{"compound": "TeOBr4", "space_group": "I4/m, #87", "method": "LDA", "remark": "doubtful: the gap is so narrow that the bands may be crossed or inverted", "calculated band-gap energy [eV]": 0.12}
{"compound": "C12H14N4O6Zn", "space_group": "P-1, #2", "method": "r2SCAN+D3(BJ)", "remark": "without LO-TO splitting", "highest phonon wavenumber at q = 0 (without LO–TO splitting) [cm-1]": 3429}